First-principles data

Formula  Symmetry  Case  Functional  E_vac − E_VBM [eV]  lab value
YAsP4  P21/m  (010) face, outermost layer a half layer of YAs, subsurface P, from the bulk band edges  HSE06 hybrid DFT  5.36  -
Mg4MnTe4Se  I-4  (110) surface, ending in half a plane of Mg over Te, from the bulk band edges  HSE06 hybrid DFT  6.33  -
wurtzite GaAs  P63mc  (21-30) surface, ending in GaAs over GaAs, from the bulk band edges  r2SCAN meta-GGA  4.99  GaAs (F-43m): ionisation energy = 5.5 eV (sum of gap and electron affinity)
calcium vanadium oxide (Ca2VO4)  Pbam  (111) face, outermost layer 2 O, subsurface CaO, from the bulk band edges  HSE06 hybrid DFT  4.90  -
Mg2OSe  Pmmn  (100) surface, ending in Mg2OSe over Mg2OSe, from the bulk band edges  HSE06 hybrid DFT  5.52  -
SrMgAsF  P4/nmm  (102) surface, ending in MgF over As, from the bulk band edges  HSE06 hybrid DFT  4.31  -
cesium magnesium hydride (Cs3MgH5)  I4/mcm  (100) face, outermost layer Cs, subsurface 2 H, from the bulk band edges  r2SCAN meta-GGA  3.15  -
silver magnesium indium sulfide (AgMg2InS4)  I-42m  (101) face, outermost layer a half layer of Ag, subsurface S, from the bulk band edges  r2SCAN meta-GGA  6.26  -
Li2U3O7(PO4)2  I41/amd  (001) surface, ending in UO2 over 2 O, from the bulk band edges  HSE06 hybrid DFT  7.76  -
zinc nickel oxide (Zn2Ni3O8)  P63mc  (10-10) face, outermost layer 2 O, subsurface Zn2NiO, from the bulk band edges  r2SCAN+U  7.17  -
MoO3 (molybdenum trioxide)  Pna21  (110) face, outermost layer 2 O, subsurface Mo2O3, from the bulk band edges  HSE06 hybrid DFT  8.80  MoO3 (Pnma): ionisation energy = 9.5 eV
α-barium pyrophosphate  -  (101) face, outermost layer Ba, subsurface BaO2 and PO3, from the bulk band edges  HSE06 hybrid DFT  5.16  -